Compound & Symmetry & Case & Functional & Result \\
\hline
intermetallic LiMg₃W₂Pd₁₈ & I4mm, no. 107 & - & DFT-HSE06 & mean density of states in a window of roughly ±0.4 eV centred on E_F 0.426 states/eV per atom; ΔH_mix relative to Mg₂WPd₉ (P4/mmm) and Li₂WPd₉ (P4/mmm) 2.471 meV atom⁻¹ \\
HfCoAl & P31m & Zn substituting for Co (9-fold site), 1 in 9 & DFT-r2SCAN & mean density of states in a window of roughly ±0.4 eV centred on E_F 0.596 states/eV per atom \\
lithium osmium chloride Li₂OsCl₆ & R3̄, no. 148 & Zn substitutional on Li (Zn_Li), site fraction 1/8 & r2SCAN+rVV10 & mean density of states in a window of roughly ±0.4 eV centred on E_F 0.294 states/eV per atom; spin polarization P close to the Fermi level -97.34 %; total spin magnetic moment of the cell 7 μB; highest spin magnetic moment among all atomic sites 1.175 μB \\
intermetallic Sc₆ZnIn & P4/mmm, no. 123 & Hg substitutional on Zn (Hg_Zn), site fraction 1/4 & DFT-HSE06 & mean density of states in a window of roughly ±0.4 eV centred on E_F 1.109 states/eV per atom \\
intermetallic Ta₂W₂MoRu₅ & P2/m, no. 10 & neutral Mo-on-Ru antisite (Mo_Ru) (next to 6 Ru, 4 Ta and 4 W), periodic cell with 30 atoms & r2SCAN+SOC & mean density of states in a window of roughly ±0.4 eV centred on E_F 0.459 states/eV per atom \\
Mg3Al13 & Amm2 & - & DFT-r2SCAN & mean density of states in a window of roughly ±0.4 eV centred on E_F 0.325 states/eV per atom \\
intermetallic ZrRh₂Cu & P4/mmm, no. 123 & neutral Zr vacancy (V_Zr), periodic cell with 32 atoms & DFT-PBEsol & mean density of states in a window of roughly ±0.4 eV centred on E_F 0.954 states/eV per atom \\
intermetallic MgSc₂Hf & P4/mmm, no. 123 & neutral Sc vacancy (V_Sc), periodic cell with 48 atoms & r2SCAN+rVV10+SOC & mean density of states in a window of roughly ±0.4 eV centred on E_F 0.963 states/eV per atom \\
palladium tin telluride Pd₆SnTe₂ & Cm, no. 8 & - & rev-vdW-DF2 & mean density of states in a window of roughly ±0.4 eV centred on E_F 0.463 states/eV per atom \\
barium gold indium antimonide Ba₂Au₄In₃Sb & C222, no. 21 & - & DFT-r2SCAN & mean density of states in a window of roughly ±0.4 eV centred on E_F 0.503 states/eV per atom \\
intermetallic Ag₇Au₂ & C2/m, no. 12 & - & DFT-HSE06 & mean density of states in a window of roughly ±0.4 eV centred on E_F 0.217 states/eV per atom \\
calcium bismuth oxide Ca₅Bi₃O₁₂ & P6̄2m, no. 189 & - & mBEEF & mean density of states in a window of roughly ±0.4 eV centred on E_F 0.146 states/eV per atom \\
In₄Ga₃As₂Sb₅ & P1, no. 1 & neutral Sb-on-Ga antisite (Sb_Ga) (next to 3 As and 3 Sb), periodic cell with 28 atoms & DFT-r2SCAN & mean density of states in a window of roughly ±0.4 eV centred on E_F 0.478 states/eV per atom \\
TaMo₃Se₆Te₂ & P3m1, no. 156 & - & DFT-r2SCAN & mean density of states in a window of roughly ±0.4 eV centred on E_F 0.203 states/eV per atom; spin polarization P close to the Fermi level -3.91 %; highest spin magnetic moment among all atomic sites 0.376 μB \\
titanium oxide Ti₃O₄ & I4/mmm, no. 139 & - & DFT-PBEsol & mean density of states in a window of roughly ±0.4 eV centred on E_F 0.361 states/eV per atom \\
Ti6O & C2/m & Cl substituting for O, 1 in 4 & DFT-r2SCAN & mean density of states in a window of roughly ±0.4 eV centred on E_F 0.846 states/eV per atom \\